{"compound": "Zn2N", "space_group": "P-3m1", "method": "r2SCAN", "magnetic moment per atom [μ_B/atom]": 0.00}
{"compound": "sodium nickelate", "space_group": "C2/c", "method": "r²SCAN+U", "E_f [eV per atom]": -1.34}
{"compound": "NbMoO2", "space_group": "Pm", "method": "r2SCAN", "average volume per atom [Å³/atom]": 13.0}
{"compound": "CoSi", "space_group": "P21/c", "method": "r2SCAN", "mass density [g cm⁻³]": 6.87, "energy above the convex hull of competing phases [meV/atom]": 22, "energy of cohesion [eV per atom]": 5.14, "electronic DOS g(E_F) [per eV per atom]": 0.20, "expt.": "CoSi (cubic, P213): density 6.65 g/cm³"}
{"compound": "MgAl2SiO6", "space_group": "R-3", "method": "r2SCAN", "compression modulus [GPa]": 248}
{"compound": "CuAlSn2", "space_group": "Imm2", "method": "r2SCAN", "magnetic moment per atom [μ_B/atom]": 0.00}
{"compound": "ZnWN2(11-20) surface", "space_group": "P3m1", "method": "r2SCAN", "WF [eV]": 4.26}
{"compound": "Mn4Pd3Zn", "space_group": "Pmmm", "method": "r2SCAN", "highest magnetic moment on any atom [μB]": 4.06, "μ_0M_s [T]": 0.00, "Fermi-level spin polarization magnitude [%]": 0.00, "energy change from FM to the most stable non-FM ordering [meV per magnetic atom]": -95}